{"formula": "CaCuO2", "sg": "Cmcm", "case": "Se substituting for O (3-fold site), 1 in 16", "xc": "DFT-PBEsol", "density of states N(E) averaged over approximately EF ± 0.4 eV [states/eV per atom]": 0.232}